Simulation summary

Q: What does r²SCAN ΔSCF on r²SCAN+rVV10 geometries give for a surface Ge atom (bonded to 3 Ge, and to O of the adsorbate; 0.6 Å below the adsorbate-free surface's top heavy atom; one of 2 alike) beside intact adsorbed O3 on clean Ge(100)-p(2×2) with buckled dimers (0.78 nm⁻² coverage) (remark: a 3p hole stands in for the 3d one; at best metastable, as a reacted form is lower)?
A: The Ge 3d5/2 core-level binding energy (CLBE, from the surface's pre-adsorption vacuum level, aligned to one measured peak) is 33.99 eV, the Ge 3d5/2 chemical shift referenced to the substrate's own Ge 3d5/2 line is 0.19 eV, the initial-state contribution to the Ge 3d5/2 core-level shift relative to the substrate peak is -0.04 eV and the Ge 3d5/2 XPS shift due to final-state effects, measured from the substrate's own peak is 0.23 eV.

Task: estimate the r²SCAN ΔSCF on r²SCAN+rVV10 geometries result for a surface Ge atom (bonded to 2 Si and Ge, and to Si of the adsorbate; 0.4 Å below the adsorbate-free surface's top heavy atom) beside reacted trisilylamine (split into SiH3 (on Ge) and H6NSi2 (on Si)) on p(2×2) asymmetric-dimer phase of clean Si₀.₅Ge₀.₅(100) (0.82 nm⁻² coverage) (remark: its lab check passed, but had no case like this; one random arrangement of the alloy; a 3p hole stands in for the 3d one; other products may be lower).
Answer: Ge 3d5/2 core-level binding energy (CLBE, from the surface's pre-adsorption vacuum level, aligned to one measured peak) 33.99 eV, Ge 3d5/2 chemical shift referenced to the substrate's own Ge 3d5/2 line 0.08 eV, initial-state contribution to the Ge 3d5/2 core-level shift relative to the substrate peak -0.01 eV and Ge 3d5/2 XPS shift due to final-state effects, measured from the substrate's own peak 0.09 eV